crystal & symmetry & theory & bulk elastic modulus [GPa] \\
\hline
Cd2Cu2Ba2S5 & C2/m & MACE-MPA-0 (machine-learned potential) & 37 \\
Pd6ScGe2 & P-62m & r²SCAN & 149 \\
Sn3In3Au3Pd & P3m1 & PBEsol & 84 \\
SnSi2Ge3 & Cmc2_1 & SevenNet-0 (machine-learned potential) & 60 \\
RhCaN & P4/mmm & PET-MAD-S 1.6 (machine-learned potential) & 106 \\
Ni6Ti7 & R-3m & MEAM (force field) & 136 \\
Zn4HgSeTe4 & Cm & PBEsol & 50 \\
Ta2SrBa3O9 & P-3m1 & PBEsol & 100 \\
Cs5AuP2 & R-3m & PBEsol & 19 \\
InPt4Sc3 & R-3m & PET-OMat-S (machine-learned potential) & 131 \\
Nb8Co & I4/mmm & PET-OMat-S (machine-learned potential) & 178 \\
Np2NSb & R-3m & PBEsol & 93 \\